Calculations on CaFeO2 in R-3m with r²SCAN yield a crystal density of 4.60 g/cm³, a ΔE vs. competing phases of 159 meV/atom and an E_coh per atom of 5.30 eV atom⁻¹.